DFT results

Compound	Symmetry	Functional	Constant-volume temperature coefficient of the bandgap at 300 K [meV/K]	Constant-volume zero-point band-gap renormalisation [meV]	Phonon-induced band gap shift at 300 K (fixed lattice, including zero-point motion) [meV]
wurtzite aluminum nitride	P63mc	r2SCAN	-0.43	-389	-451
La3CuSnSe7	P63	r2SCAN	-0.70	-112	-262